r²SCAN ΔSCF on r²SCAN+rVV10 geometries gives a C atom (in a molecule with no bond to the surface; bonded to 3 H and N; one of 4 alike) of intact adsorbed SiH2(NMe2)2 on α-cristobalite SiO2(101) with 4.9 single silanols per nm² (coverage 0.61 per nm²) (remark: not checked against measurements) a core-level C 1s binding-energy shift (relative to C bonded to 3 H and N in gaseous SiH2(NMe2)2) of 0.40 eV, an initial-state part of the C 1s shift (relative to C bonded to 3 H and N in gaseous SiH2(NMe2)2) of 1.02 eV and a final-state (screening) part of the C 1s shift (relative to C bonded to 3 H and N in gaseous SiH2(NMe2)2) of -0.62 eV.